{"formula": "IrPS", "sg": "Pca21", "xc": "r2SCAN meta-GGA", "conduction-band effective mass [m0]": 0.59}
{"formula": "inverse perovskite InLu3N", "xc": "r2SCAN meta-GGA", "phonon-limited resistivity at 300 K along the most conductive direction (r2SCAN) [uOhm cm]": 22.90, "maximum-to-minimum directional resistivity ratio from the r²SCAN functional": 1, "electrical resistivity due to phonon scattering at 77 K, calculated with Ziman's formula and the r2SCAN functional [uOhm cm]": 3.73, "r2SCAN phonon-limited TCR at 300 K [% per K]": 0.38, "r2SCAN Drude scattering time τ at 300 K [fs]": 18.7, "unscreened plasma frequency ωp from the r²SCAN functional [eV]": 3.38}
{"formula": "rhombohedral F6MgSi", "sg": "R-3, no. 148", "xc": "r2SCAN meta-GGA", "optical dielectric constant": 1.89, "lowest zone-center optical phonon frequency [cm⁻¹]": 108, "maximum phonon frequency ω_max at Γ (with NAC) [cm⁻¹]": 863}
{"formula": "antiperovskite BiNSr3", "case": "temperature: 300", "xc": "Boltzmann equation in PET-MAD, on a structure that the potential relaxed and DFT didn't", "average phonon thermal conductivity at 300 K from Boltzmann transport with an ML potential [W/(m·K)]": 2.92, "κL along the highest-κL direction (BTE, MLIP, 300 K) [W/(m·K)]": 2.92, "min. principal κL (300 K, BTE, MLIP) [W/(m·K)]": 2.92, "ratio of largest to smallest principal lattice thermal conductivity at 300 K from the phonon Boltzmann equation with a machine-learnt potential": 1.00, "average lattice thermal conductivity without isotope scattering at 300 K from the Boltzmann transport equation with a machine-learned interatomic potential [W/(m·K)]": 2.92, "MLIP-predicted mean relative line width of the phonon modes at 300 K from the Peierls-Boltzmann equation [%]": 3.7}
{"formula": "triclinic B2O5Pb2", "sg": "P-1, no. 2", "xc": "r2SCAN meta-GGA", "formation energy from the elements [eV atom⁻¹]": -2.03}
{"formula": "B1 AlN", "experiment": "AlN (P63mc): density = 3.3 g/cm³ (ceramic, 99% purity), cohesive energy = 263.6 kcal/mol", "xc": "r2SCAN meta-GGA", "crystal density [g/cc]": 4.14, "crystal binding energy relative to isolated atoms [eV atom⁻¹]": 5.65}
{"formula": "CsTlBi2S4", "sg": "P2/m", "xc": "r2SCAN meta-GGA", "volume per atom [Å^3/atom]": 29.1}
{"formula": "monoclinic Al3Sb3Te2Zn2", "sg": "C2, no. 5", "xc": "r²SCAN, static, by perturbation theory", "static powder d_eff [pm/V]": 58.96, "maximum static SHG coefficient for parallel polarizations [pm/V]": 81.80}
{"formula": "NaCu3Te2", "sg": "R-3m", "xc": "the Wannier-Mott model (on r²SCAN's masses and permittivity)", "a_exc (Wannier-Mott) [angstrom]": 67.0, "Wannier-Mott exciton binding energy [eV]": 0.011}
{"formula": "monoclinic Cd2Se7Sr5", "sg": "C2/m, no. 12", "xc": "r²SCAN+rVV10", "formation energy from the elements [eV atom⁻¹]": -1.85}
{"formula": "CsCl-type ITl", "sg": "Pm-3m, no. 221", "experiment": "static permittivity = 29.6 (cubic, 293 K, at 10 kHz)", "xc": "r²SCAN+rVV10", "ε(0)": 40.6}
{"formula": "HgAsS3", "sg": "P-1", "case": "start: r²SCAN", "xc": "GW (G0W0@r²SCAN)", "calculated electronic band gap [eV]": 2.38}
{"formula": "orthorhombic Ge3InSr4", "sg": "Pmm2, no. 25", "xc": "r2SCAN meta-GGA", "magnetic moment per atom [μ_B/atom]": 0.00}
{"formula": "BiGaO3", "sg": "Pcca", "xc": "r2SCAN meta-GGA", "volume per atom [Å^3/atom]": 13.9}
{"formula": "trigonal CFY2", "sg": "P-3m1, no. 164", "xc": "r2SCAN meta-GGA", "formation energy from the elements [eV atom⁻¹]": -1.83}
{"formula": "Na2CaMgF6", "sg": "P21/c", "xc": "r2SCAN meta-GGA", "magnetic moment per atom [μ_B/atom]": 0.00}
{"formula": "tetragonal I2Te2Zn3", "sg": "P-4m2, no. 115", "xc": "r²SCAN+rVV10", "crystal density [g/cc]": 5.28, "ΔE vs. competing phases [meV atom⁻¹]": 5, "crystal binding energy relative to isolated atoms [eV atom⁻¹]": 2.44}
{"formula": "Be(CN)2", "sg": "P-43m", "xc": "r2SCAN meta-GGA", "calculated smallest direct gap [eV]": 6.87}
{"formula": "cubic Na3Se4V", "sg": "I-43m, no. 217", "xc": "r2SCAN meta-GGA", "crystal density [g/cc]": 3.66, "crystal binding energy relative to isolated atoms [eV atom⁻¹]": 3.33}
{"formula": "triclinic GaHg2ITe3", "sg": "P1, no. 1", "xc": "r²SCAN+rVV10", "magnetic moment per atom [μ_B/atom]": 0.00}
{"formula": "monoclinic Cr2K2O7", "sg": "C2/m, no. 12", "experiment": "Cr2K2O7 (P-1): cohesive energy = 4777.4 kJ/mol (enthalpy of atomisation at 298 K); Cr2K2O7 (α, triclinic, P-1): density = 2.676 g/cm³", "xc": "r2SCAN meta-GGA", "crystal density [g/cc]": 2.41, "ΔE vs. competing phases [meV atom⁻¹]": 29, "crystal binding energy relative to isolated atoms [eV atom⁻¹]": 4.60}
{"formula": "trigonal CuInO4Zn2", "sg": "P-3m1, no. 164", "xc": "r2SCAN meta-GGA", "magnetic moment per atom [μ_B/atom]": 0.00}
{"formula": "delafossite CuO2Rh", "sg": "R-3m, no. 166", "xc": "r2SCAN meta-GGA", "ε(0)": 11.3}
{"formula": "perovskite-type BInSc3", "xc": "anisotropic Eliashberg theory in PBEsol", "Tc obtained by solving the anisotropic Eliashberg equations [K]": 5.7}